Al23B50 [P-1]; r2SCAN; volume 8.6 Å³/atom
FeB-type thorium monosilicide; r2SCAN+rVV10; shear modulus 40 GPa; Young's modulus 107 GPa
Cu24P8OSe16S15 [P1]; r2SCANh; calculated band gap with spin-orbit coupling 1.61 eV; density 4.90 g/cm³; energy above competing phases 34 meV/atom
Ag4La3Si4 [Immm], (114) surface; RPBE (remark: on (114), with the saddle 0.18 eV below the gas); barrier to splitting gaseous H2O in RPBE 0.00 eV
FeMn2Ge3 [Cmmm], (001) surface; r2SCAN; surface energy 1.41 J/m2
Sr3Ag4Si4 [Immm], neutral Sr vacancy, Sr-rich; r2SCAN; formation energy 3.60 eV
AlIrMg2 [F-43m]; r2SCAN; net magnetic moment 0.00 μB/atom
SbSe2 [C2/m], scheme: MBD-FI, parts: layers; HSE06+MBD-FI (on r2SCAN+D4's structures); exfoliation energy in HSE06+MBD-FI 16.3 meV/Å²
wadsleyite (magnesium orthosilicate), interstitial H; r2SCAN; binding energy of one added H atom -3.16 eV; volume that one added H atom takes up 2.4 Å³; change of the cell's net moment with one H atom added 1 μB
Fe3Al (triiron aluminide) [Fm-3m], (100) surface; r2SCAN; surface energy 2.19 J/m2
CdPt4Pd4 [I4/mmm], (411) surface; r2SCAN; surface energy 1.70 J/m2
cubic hafnium tungstate; r2SCAN+rVV10; mean electron effective mass 3.78 m_e